Simulation summary

Within PBE0@PBE, CsTlCl2 (P-3m1) is found to have a calculated Eg^dir of 5.375 eV.